Calculated properties

Be2CuGaTe4 in I-42m, #121
functional: PBEsol
remark: without LO-TO splitting
highest zone-center phonon frequency: 470 cm⁻¹

MgAg2SiTe4 in I-42m, #121
functional: PBEsol
remark: without LO-TO splitting
highest zone-center phonon frequency: 347 cm⁻¹

ordered In0.75Ga0.25Sb in I-42m, #121
functional: PET-OMAD-S (machine-learned potential)
remark: without LO-TO splitting
highest zone-center phonon frequency: 199 cm⁻¹

Zr3AgAl3Si2 in P-62m
functional: PET-OMat-S (machine-learned potential)
remark: without LO-TO splitting
highest zone-center phonon frequency: 347 cm⁻¹